DFT results

amorphous indium gallium zinc oxide with an atomic ratio of In:Ga:Zn = 10:1:1, O atom (neighbours In at 2.10 Å (which has 4 O), In at 2.11 Å (6 O), In at 2.12 Å (5 O), Zn at 2.49 Å (5 O); 3.54 Å from the defect) at an O vacancy holding one H (charge 0; as H on metal; the missing O was bonded to 2 In and 1 Ga; nearest metals In at 2.1 Å, Ga at 2.2 Å, In at 2.4 Å, Zn at 3.8 Å and In at 3.9 Å); LAK on r²SCAN geometries (remark: not checked against measurements; a learned potential made the glass; it may ionize in a larger cell; this form is never the stable one in HSE06); isotropic ¹⁷O hyperfine constant a_iso -47.9 MHz; smallest-magnitude ¹⁷O A-tensor principal component -36.2 MHz; intermediate-magnitude principal value of the ¹⁷O hyperfine tensor -36.4 MHz; oxygen-17 principal hyperfine parameter A of largest magnitude -71.2 MHz
amorphous indium gallium zinc oxide with an atomic ratio of In:Ga:Zn = 5:1:6, O atom (neighbours Zn at 1.97 Å (which has 5 O), In at 2.20 Å (6 O), In at 2.27 Å (4 O), In at 2.28 Å (5 O); 3.11 Å from the defect) at an O vacancy holding one H (charge 0; as H on metal; the missing O was bonded to 2 In and 2 Zn; nearest metals Zn at 1.9 Å, In at 2.0 Å, In at 2.0 Å, Zn at 2.3 Å and Zn at 3.1 Å); LAK on r²SCAN geometries (remark: not checked against measurements; a learned potential made the glass; it may ionize in a larger cell; this form is never the stable one in HSE06); isotropic ¹⁷O hyperfine constant a_iso -78.0 MHz; smallest-magnitude ¹⁷O A-tensor principal component -62.0 MHz; intermediate-magnitude principal value of the ¹⁷O hyperfine tensor -62.0 MHz; oxygen-17 principal hyperfine parameter A of largest magnitude -111 MHz
amorphous indium-gallium oxide (3:1 In:Ga), O atom (neighbours Ga at 1.85 Å (which has 3 O), In at 2.23 Å (5 O), In at 2.27 Å (6 O); 3.12 Å from the defect) at an O vacancy with one H 2.6 Å away (charge 0; as H on metal; the missing O was bonded to 2 In and 1 Ga; the metals nearest to the vacant site are Ga at 1.9 Å, In at 2.3 Å, In at 2.3 Å, Ga at 3.0 Å and In at 3.4 Å); HSE06 on r²SCAN geometries (remark: not checked against measurements; a learned potential made the glass; this form is never the stable one in HSE06); isotropic ¹⁷O hyperfine constant a_iso -46.5 MHz; smallest-magnitude ¹⁷O A-tensor principal component -32.0 MHz; intermediate-magnitude principal value of the ¹⁷O hyperfine tensor -32.6 MHz; oxygen-17 principal hyperfine parameter A of largest magnitude -74.9 MHz
amorphous indium gallium zinc oxide with an atomic ratio of In:Ga:Zn = 3:1:1, O atom (neighbours Ga at 1.84 Å (which has 3 O), In at 2.10 Å (6 O), In at 2.17 Å (5 O); 3.07 Å from the defect) at an O vacancy with one H 2.9 Å away (charge 0; as H on metal; the missing O was bonded to 2 In, 1 Ga and 1 Zn; the metals nearest to the vacant site are Ga at 1.6 Å, In at 2.2 Å, In at 2.3 Å, Zn at 2.4 Å and Ga at 3.2 Å); HSE06 on r²SCAN geometries (remark: not checked against measurements; a learned potential made the glass; the structure isn't a minimum in HSE06; it may ionize in a larger cell; this form is never the stable one in HSE06); isotropic ¹⁷O hyperfine constant a_iso -42.5 MHz; smallest-magnitude ¹⁷O A-tensor principal component -32.5 MHz; intermediate-magnitude principal value of the ¹⁷O hyperfine tensor -32.8 MHz; oxygen-17 principal hyperfine parameter A of largest magnitude -62.1 MHz
amorphous indium gallium zinc oxide with an atomic ratio of In:Ga:Zn = 2:1:1, O atom (neighbours Zn at 1.94 Å (which has 4 O), In at 2.06 Å (2 O), In at 2.10 Å (6 O); 3.34 Å from the defect) at an O vacancy holding one H (charge 0; as H on metal; the missing O was bonded to 1 In, 1 Ga and 1 Zn; nearest metals Ga at 1.7 Å, Zn at 1.9 Å, In at 2.5 Å, In at 3.7 Å and In at 3.9 Å); LAK on r²SCAN geometries (remark: not checked against measurements; a learned potential made the glass; it may ionize in a larger cell; this form is never the stable one in HSE06); isotropic ¹⁷O hyperfine constant a_iso -55.2 MHz; smallest-magnitude ¹⁷O A-tensor principal component -43.9 MHz; intermediate-magnitude principal value of the ¹⁷O hyperfine tensor -44.2 MHz; oxygen-17 principal hyperfine parameter A of largest magnitude -77.5 MHz
amorphous gallium-zinc oxide (5:1 Ga:Zn), O atom (neighbours Ga at 1.89 Å (which has 4 O), Ga at 1.94 Å (4 O), Zn at 2.01 Å (4 O); 2.6 Å from the defect) at an O vacancy with one H 2.3 Å away (charge 0; as H on metal; the missing O was bonded to 3 Ga; the metals nearest to the vacant site are Ga at 1.6 Å, Ga at 1.7 Å, Ga at 1.9 Å, Zn at 3.2 Å and Ga at 3.3 Å); HSE06 on r²SCAN geometries (remark: not checked against measurements; a learned potential made the glass; this form is never the stable one in HSE06); isotropic ¹⁷O hyperfine constant a_iso -197 MHz; smallest-magnitude ¹⁷O A-tensor principal component -179 MHz; intermediate-magnitude principal value of the ¹⁷O hyperfine tensor -180 MHz; oxygen-17 principal hyperfine parameter A of largest magnitude -231 MHz
amorphous InGaZnO4 of low density (4.75 g/cm³), O atom (neighbours Ga at 1.85 Å (which has 4 O), In at 2.09 Å (4 O), Zn at 2.10 Å (4 O), In at 2.28 Å (6 O); 3.11 Å from the defect) at an O vacancy holding one H (charge 0; as H on metal; the missing O was bonded to 3 In; nearest metals In at 1.8 Å, In at 2.0 Å, In at 2.2 Å, Zn at 3.1 Å and Zn at 3.3 Å); LAK on r²SCAN geometries (remark: not checked against measurements; a learned potential made the glass; it may ionize in a larger cell; this form is never the stable one in HSE06); isotropic ¹⁷O hyperfine constant a_iso -58.8 MHz; smallest-magnitude ¹⁷O A-tensor principal component -49.8 MHz; intermediate-magnitude principal value of the ¹⁷O hyperfine tensor -49.9 MHz; oxygen-17 principal hyperfine parameter A of largest magnitude -76.7 MHz
amorphous indium gallium zinc oxide with an atomic ratio of In:Ga:Zn = 1:3:6, O atom (neighbours Zn at 1.90 Å (which has 2 O), In at 2.07 Å (5 O), In at 2.13 Å (5 O); 3.03 Å from the defect) at an O vacancy holding one H (charge 0; as H on metal; the missing O was bonded to 1 Ga and 3 Zn; nearest metals Zn at 1.5 Å, Zn at 1.9 Å, Zn at 2.3 Å, Ga at 2.5 Å and In at 3.6 Å); LAK on r²SCAN geometries (remark: not checked against measurements; a learned potential made the glass; it may ionize in a larger cell; this form is never the stable one in HSE06); isotropic ¹⁷O hyperfine constant a_iso -51.4 MHz; smallest-magnitude ¹⁷O A-tensor principal component -43.6 MHz; intermediate-magnitude principal value of the ¹⁷O hyperfine tensor -43.8 MHz; oxygen-17 principal hyperfine parameter A of largest magnitude -66.7 MHz